First-principles data

Task: estimate the PBE result for cerium disilicide (CeSi2) (space group I4_1/amd).
Answer: net magnetic moment 0.00 μB/atom

Task: estimate the HSE06 result for CsPrMo2O8 (space group Pccm) (remark: 4f levels left out).
Answer: calculated least direct gap 5.29 eV